DFT results

Crystal  Symmetry  System  Method  Remark  Result
YRu$_2$Si$_2$  I4/mmm  r2SCAN-optimized geometry  HSE06 + Boltzmann transport with a constant mean free path  the same calculation in r2SCAN missed its lab check  ordinary low-field Hall coefficient R$_H$ for B ∥ a at 295 K (negative for electrons) 2.27 ×10⁻¹⁰ m³/C; R$_H$ (ordinary, B → 0, B ∥ c, T = 295 K, negative if electron-like) 0.512 ×10⁻¹⁰ m³/C; directional mean of the ordinary Hall coefficient for ω$_{cτ}$ ≪ 1 at 295 K (R$_H$ < 0 for electrons) 1.68 ×10⁻¹⁰ m³/C
H interstitial in amorphous In-Ga-Zn-O (In:Ga:Zn = 4:1:1)  -  average over 4 sites with 2 In around the site  DFT-HSE06  a learned potential made the glass; not checked against measurements; in r2SCAN it would probably ionise first at some sites  lowest single-jump barrier, M–H → M′–H, charge -1 1.16 eV
Σ37 (750)[001] symmetric tilt grain boundary in bcc Nb  -  -  DFT-r2SCAN  -  min. Nb-Nb interatomic distance, d$_{min}$ 2.57 Å
YZnAl  P6$_3$/mmc  r2SCAN-optimized geometry  r²SCAN + Boltzmann transport with a constant mean free path  this method missed its lab check; the bands' parts of the mean Hall coefficient nearly cancel, so unequal scattering could change even its sign  ordinary low-field Hall coefficient R$_H$ for B ∥ a at 295 K (negative for electrons) 2.33 ×10⁻¹⁰ m³/C; R$_H$ (ordinary, B → 0, B ∥ c, T = 295 K, negative if electron-like) 1.07 ×10⁻¹⁰ m³/C; directional mean of the ordinary Hall coefficient for ω$_{cτ}$ ≪ 1 at 295 K (R$_H$ < 0 for electrons) 1.91 ×10⁻¹⁰ m³/C
amorphous SiO$_2$ film surface with an areal OH density of 4.1/nm²  -  bis(cyclopentadienyl)dimethylhafnium adsorbed on a full inhibitor layer of butylphosphonic acid (bound by BuPO3H2 + OH* → PC4H10O3* + H2O; 3.4 per nm²), 1.45 nm² supercell  transition-state theory on ωB97M-V//r²SCAN+rVV10  not checked against measurements; one patch of a glass that a learned potential made; the slab has a lower form; with estimated vibrations  Arrhenius parameter E$_a$ of molecular desorption at 250 °C 0.76 eV; common logarithm of k$_{des}$ in s⁻¹ for the molecularly adsorbed species leaving intact at 150 °C 8.7; common logarithm of k$_{des}$ in s⁻¹ for the molecularly adsorbed species leaving intact at 250 °C 10.5; common logarithm of k$_{des}$ in s⁻¹ for the molecularly adsorbed species leaving intact at 350 °C 11.6
amorphous InGaZnO$_4$ quenched at 270 K/ps  -  O atom (neighbours In at 2.09 Å (which has 5 O), In at 2.20 Å (6 O), In at 2.36 Å (5 O), In at 2.50 Å (6 O); 3.47 Å from the defect) at an O vacancy holding one H (charge 0; as H on metal; the missing O was bonded to 1 In, 1 Ga and 2 Zn; nearest metals Zn at 1.7 Å, In at 2.1 Å, Ga at 2.3 Å, Zn at 2.4 Å and In at 3.4 Å)  HSE06 on r²SCAN geometries  not checked against measurements; a learned potential made the glass; it may ionize in a larger cell; this form is never the stable one in HSE06  Fermi contact coupling A$_{iso}$ of ¹⁷O -47.8 MHz; ¹⁷O hyperfine coupling A$_{xx}$ (smallest-magnitude principal value) -39.4 MHz; ¹⁷O hyperfine tensor eigenvalue of second-largest magnitude -39.6 MHz; ¹⁷O hyperfine tensor eigenvalue of greatest magnitude -64.6 MHz
the aqueous equilibrium [Sb(OH)4]⁻ + C6H6O2 ⇌ [Sb(C6H4O2)(OH)2]⁻ + 2 H2O  -  ligand, in any protonation state: catecholate  PBE0-D3(BJ)/SMD//B3LYP-D4 with no outer waters  not checked against measurements, and ωB97M-V/SMD's mean absolute error on binding constants is 8.1 log units  log10 equilibrium constant (25 °C) 10.4
isolated neutral Ru–Pt atom pair  -  lowest-energy state found, with respect to the isolated atoms  scalar-relativistic Hartree-Fock  not checked against measurements; lacks spin-orbit coupling, which matters here  interaction energy at a separation of 1.8 Å 6.463 eV; interaction energy at a separation of 2 Å 2.105 eV; interaction energy at a separation of 2.2 Å 0.451 eV
clean tungsten (110) surface  -  HfCl4 adsorbed on a full inhibitor layer of 1-hexyne (bound by BuCCH → C6H9* + ½ H2; 5.4 per nm²), 1.48 nm² supercell  optB88-vdW//r²SCAN+rVV10  not checked against measurements  energy of molecular adsorption, with negative values meaning bound -0.56 eV
FeB-type TiSi  Pnma  -  r²SCAN + spin-orbit coupling  not checked against measurements  ballistic-limit conductance per cross-sectional area, current crossing the (001) plane 0.228 ×10¹⁵ S/m²; ballistic-limit conductance per cross-sectional area, current crossing the (100) plane 0.233 ×10¹⁵ S/m²; ballistic-limit conductance per cross-sectional area, current crossing the (010) plane 0.247 ×10¹⁵ S/m²; ballistic-limit conductance per cross-sectional area, current crossing the (110) plane 0.241 ×10¹⁵ S/m²; ballistic-limit conductance per cross-sectional area, current crossing the (101) plane 0.236 ×10¹⁵ S/m²; ballistic-limit conductance per cross-sectional area, current crossing the (011) plane 0.245 ×10¹⁵ S/m²
a-In–Ga–Zn–O with cation ratio In:Ga:Zn = 2:2:1  -  O atom (bonded to 2 In and 1 Ga at 1.81 to 2.50 Å), defect-free, melt-quenched sample 3  LAK on r²SCAN geometries  such values missed their lab check; a learned potential made the glass  ¹⁷O quadrupolar coupling constant C_Q 5.28 MHz
zinc-blende boron monoarsenide  -  Zr-on-B substitution, defect charge +1, Zr in a relaxed off-site position, scattering by free carriers excluded, 1e20 defects per cm³  r²SCAN + T-matrix and Boltzmann transport  this method missed its lab check on dopants that give free carriers  200 K lattice thermal conductivity 136 W/mK; 400 K lattice thermal conductivity 82.5 W/mK; 600 K lattice thermal conductivity 65.7 W/mK
surface reaction Rh(acac)2(ads) → Rh(acac)(ads) + acac(ads) on Rh(111)  -  acac: acetylacetonate  harmonic transition-state theory on optB88-vdW//rev-vdW-DF2  the same calculation in rev-vdW-DF2 missed its lab check on barriers; DFT didn't follow the whole path  200 °C forward rate constant, log10(k/s⁻¹) 2.5; 300 °C forward rate constant, log10(k/s⁻¹) 4.5; 400 °C forward rate constant, log10(k/s⁻¹) 6.0; log10 k$_b$ (s⁻¹ per site, unit coverages) at 300 °C 9.3
theta-aluminium oxide  C2/m  complex formed by an interstitial H atom and an Al vacancy, ground-state configuration in each charge state  DFT-r2SCAN  the supercell may bias an open shell's anisotropy; not checked against measurements  minimum principal component of the elastic dipole tensor, charge state -1, Fermi level at the valence band maximum (positive for expansion) -13.1 eV; middle principal elastic dipole moment at charge -1, Fermi level at VBM (sign convention: positive expands the crystal) -4.6 eV; P$_{max}$(q = -1, E$_F$ = E$_{VBM}$), largest eigenvalue of the elastic dipole tensor (positive = expansion) 7.4 eV
interstitial H in amorphous In-Ga-Zn oxide (In:Ga:Zn = 3:1:1)  -  168-atom sample no. 3  DFT-r2SCAN  a learned potential made the glass; not checked against measurements; the RPA puts such levels lower in energy  +1/-1 charge-state transition level measured downward from the CBM (each charge at its preferred site, non-hydride configurations excluded at -1) -1.35 eV
polar Pca2₁ phase of ZrO$_2$ with 6.25 cat.% Ce  -  in-plane lattice fixed to the polar phase's (111) plane at 0% biaxial strain, most stable orientation of this phase, one Zr$_{30}$Ce$_2$O$_{64}$ special quasirandom structure  DFT-PBEsol  not checked against measurements  pseudocubic short-axis length 5.081 Å; intermediate axis length of the pseudocubic unit cell 5.102 Å; longest pseudocubic lattice parameter 5.270 Å
a-In–Ga–Zn–O with cation ratio In:Ga:Zn = 1:1:2  -  O atom (bonded to 1 In and 2 Zn; to 1 In and 3 Zn without the defect; 3.14 Å from the defect) at an O vacancy holding one H (charge +1; as H on metal; the missing O was bonded to 2 In and 2 Zn; nearest metals Zn at 1.8 Å, In at 2.1 Å, In at 2.3 Å, Zn at 2.5 Å and In at 3.1 Å)  DFT-r2SCAN  such values missed their lab check; a learned potential made the glass  ¹⁷O quadrupolar coupling constant C_Q 5.72 MHz; asymmetry parameter η of the electric field gradient tensor 0.34
isolated neutral Ne–Bi atom pair  -  unrestricted formalism, lowest electronic state obtained  scalar-relativistic ωB97M-V  unlike r2SCAN's  net unpaired electron count at an internuclear distance of 2 Å 1
gas-phase reaction SiCl2(NMe3) → SiCl2 + NMe3  -  -  a collision-limit estimate on ωB97M-V//PBE0-D3(BJ)  not checked against measurements  upper-bound log10 k(p→∞) at 200 °C, with k in s⁻¹ 6.1; upper-bound log10 k(p→∞) at 300 °C, with k in s⁻¹ 8.2; upper-bound log10 k(p→∞) at 400 °C, with k in s⁻¹ 9.7
isolated neutral Ag–Cd atom pair  -  lowest-energy state found, with respect to the isolated atoms  scalar-relativistic Hartree-Fock  not checked against measurements  interaction energy at a separation of 2.4 Å 0.591 eV; interaction energy at a separation of 2.6 Å 0.176 eV
wurtzite AlN with Er on 25% of the cation sites  -  stress-free, one quasi-random Al36Er12N48 cell, single domain  r²SCAN+rVV10  -  clamped-ion piezoelectric coefficient e33 -0.50 C/m2; piezoelectric tensor component e33, internal-displacement contribution 2.43 C/m2; clamped-ion elastic constant C33 390 GPa
pristine TiN(100)  -  reaction BuPO3H2 → O2P(OH)Bu* + H* (by O-H scission, with the H going to the surface's N; BuPO3H2 = butylphosphonic acid), 1.16 nm² supercell  rev-vdW-DF2//r²SCAN+rVV10  not checked against measurements  reaction energy from the separated reactants to the adsorbed products -2.26 eV
Si(100)-(2×1), with one H on each dimer atom  -  etch step (*Si)2(*SiH)SiF + HF(g) → (*Si)(*SiH)SiF2 + *SiH (HF breaking the Si-Si back bond; biaxially strained by -2%), 1.14 nm² cell  HSE06-D3(BJ)//r²SCAN+rVV10  not checked against measurements  E$_{ads}$ = E(surface + reactant) − E(surface) − E(reactant) -0.32 eV; reaction energy ΔE$_r$ (product relative to isolated reactants) -0.56 eV
iPrOH adsorbed on bare monoclinic HfO2(-111)  -  non-dissociative adsorption, θ = 0.76 nm⁻²  RPBE-D3//r²SCAN+rVV10  -  adsorption energy E$_{ads}$ (negative = exothermic) -1.32 eV
surface dissociation step H$_2$O* + * → OH* + H* on Al/Rh-terminated RhAl(110)  -  -  rev-vdW-DF2  not checked against measurements  reaction energy for separately adsorbed reactants and products -0.64 eV
clean ruthenium (0001) surface  -  tricarbonyl(trimethylenemethane)ruthenium adsorbed on a full inhibitor layer of methanesulfonic acid (bound by MeSO3H → CH3SO3* + ½ H2; 5.7 per nm²), 1.57 nm² supercell  transition-state theory on optB88-vdW//r²SCAN+rVV10  not checked against measurements; with estimated vibrations  common logarithm of k$_{des}$ in s⁻¹ for the molecularly adsorbed species leaving intact at 150 °C 12.7
an isolated pair of neutral Au atoms  -  lowest electronic state found  scalar-relativistic r²SCAN  -  energy of the HOMO with the atoms 0.45 Å apart -3.41 eV; energy of the HOMO with the atoms 0.5 Å apart -3.92 eV; energy of the HOMO with the atoms 0.6 Å apart -6.00 eV; energy of the HOMO with the atoms 0.7 Å apart -6.78 eV; energy of the HOMO with the atoms 0.8 Å apart -6.83 eV; energy of the HOMO with the atoms 0.9 Å apart -7.07 eV
dissociation of SO$_2$Br$_2$ into SOBr$_2$ and O in the gas phase  -  -  B2GP-PLYP-D3(BJ)//ωB97X-D3(BJ)  not checked against measurements  D_0 3.85 eV
gas-phase dissociative electron attachment e⁻ + PH2(tBu) → PH(tBu) + H⁻  -  -  PBE0-D3(BJ)//ωB97X-D3(BJ)  not checked against measurements  0 K thermochemical threshold energy 2.73 eV
a-Si$_3$N$_4$ surface at coverages of 4.3 nm⁻² for NH$_2$ and 4.3 nm⁻² for NH  -  N atom (bonded to 2 C and Hf; one of 3 alike) of intact adsorbed Hf(NMe2)4, θ = 0.86 nm⁻²  r²SCAN ΔSCF on r²SCAN+rVV10 geometries  not checked against measurements; one small patch, and a learned potential made the glass; the surface is metastable, as it has a lower form; a bond of the surface opens  N 1s binding energy minus that of N bonded to 2 C and one Hf in Hf(NMe2)4 gas -0.73 eV; initial-state (IS) shift of the N 1s core-electron binding energy from that of N attached to 2 C and Hf in gaseous Hf[N(CH₃)₂]₄ 0.16 eV; final-state relaxation part of the N 1s chemical shift relative to N bonded to 2 C and one Hf in an isolated Hf(NMe2)4 molecule -0.89 eV
gas-phase reaction PbH4 → PbH3 + H  -  -  a collision-limit estimate on ωB97M(2)//PBE0-D3(BJ)  not checked against measurements  upper-bound log10 k(p→∞) at 200 °C, with k in s⁻¹ -14.0; upper-bound log10 k(p→∞) at 300 °C, with k in s⁻¹ -8.5; upper-bound log10 k(p→∞) at 400 °C, with k in s⁻¹ -4.7
gas-phase reaction WO2Cl2 → WO2Cl + Cl  -  -  PBE0-D3(BJ)  -  enthalpy of bond dissociation at 298 K 445.9 kJ mol⁻¹; entropy of reaction at 298 K and 1 bar 149 J/(mol K)